DFT results

Ca3Au4P2 in C2/m, no. 12 by DFT (r2SCAN) -> average imaginary part of the interband relative permittivity (800–2500 nm) 4.3
NaAgPuSe3 in Cmcm, no. 63 by r²SCAN+rVV10 -> shortest Ag–Se bond length 2.56 Å, shortest Pu–Se bond length 2.84 Å, shortest Na–Se bond length 3.05 Å
Yb2CdSb2 in Cmc21, no. 36 by r²SCAN+rVV10 -> Yb 5d contribution to N(E_F) in states per eV per Yb atom 0.045, Yb 4f contribution to N(E_F) in states per eV per Yb atom 0.53, Cd 4d contribution to N(E_F) in states per eV per Cd atom 0.001, Sb 5s contribution to N(E_F) in states per eV per Sb atom 0.001, Sb 5p contribution to N(E_F) in states per eV per Sb atom 0.035
MgNi2O3 in P-3m1 by r²SCAN+U -> shear modulus of elasticity 117 GPa, Young's modulus (Y) 293 GPa, negative ratio of transverse to axial strain 0.25, calculated density 5.71 g/cm³, B 197 GPa, elastic anisotropy (universal index) 0.01
V8Cr2Co in C2/m by DFT (r2SCAN) -> elastic tensor component C44 72.5 GPa, elastic tensor component C55 107 GPa, elastic tensor component C66 81.0 GPa, elastic tensor component C15 21.6 GPa, elastic tensor component C25 -32.3 GPa, elastic tensor component C35 11.7 GPa
BaNp2F8 in C2/m, no. 12 by hybrid DFT (HSE06) -> theoretical energy gap 3.8 eV
La2Au4Zn3Ga in P-4m2, no. 115 by DFT (r2SCAN) -> real part of the dielectric function at 633 nm -10, dielectric loss factor ε″ at 633 nm wavelength 15
CuScOS in P4/nmm by DFT (r2SCAN) -> m_e* in the ab plane 1.5 m_e, c-axis electron effective mass 1.4 m_e
(C6H4S4)(C6O2I4) in P-1, no. 2 by r²SCAN+rVV10 -> theoretical smallest direct gap 0.14 eV, theoretical E_g (with SOC) 0.12 eV
BaAu2SnSe3S in P1 by r²SCAN+rVV10 -> zz component of the S electric-field-gradient tensor in its principal axis system -11.7 ×10²¹ V/m², (V_xx − V_yy)/V_zz at the S site 0.78, magnitude of C_Q(S) 19.7 MHz, highest nuclear quadrupole resonance frequency of sulfur 10.8 MHz
LaRhGa4Ge2 in P4/mmm by DFT (r2SCAN) -> imaginary part of the interband dielectric function at 0.5 eV 88, imaginary part of the interband dielectric function at 0.75 eV 58, imaginary part of the interband dielectric function at 1 eV 42, imaginary part of the interband dielectric function at 1.25 eV 33, imaginary part of the interband dielectric function at 1.5 eV 23, imaginary part of the interband dielectric function at 2 eV 25
Sm4Fe3B6 in C2/m, no. 12 by DFT (r2SCAN) (remark: metallic, and in good metals electrons carry most of the heat) -> K/μ 2.17, longitudinal sound velocity 4.56 km/s, shear wave velocity 2.44 km/s, Debye sound velocity v_D 2.72 km/s, T_D 333 K, glass limit of κ_lat 0.89 W/(m·K)
Sr2IrInC in P4/mmm, no. 123 by DFT (r2SCAN) -> electron occupation of the 5d subshell per iridium atom 7.9, barycentre of the filled part of the Ir 5d band referenced to the Fermi energy -2.60 eV, electron occupation of the 5s subshell per indium atom 1.6, barycentre of the filled part of the In 5s band referenced to the Fermi energy -5.43 eV, electron occupation of the 5p subshell per indium atom 2.5, barycentre of the filled part of the In 5p band referenced to the Fermi energy -1.39 eV
MgSn(AsO4)2 in C2/m by hybrid DFT (HSE06) -> theoretical smallest direct gap 3.70 eV, theoretical E_g (with SOC) 3.68 eV, theoretical minimum direct band gap with spin-orbit coupling 3.70 eV
Ni2GeTe in Pmmn by DFT (r2SCAN) -> ΔH_f -0.2 eV/atom
CaNb2Ru3 in P4/mmm by DFT (r2SCAN) -> Ca 3d contribution to N(E_F) in states per eV per Ca atom 0.15, Nb 4d contribution to N(E_F) in states per eV per Nb atom 0.29, Ru 4d contribution to N(E_F) in states per eV per Ru atom 0.33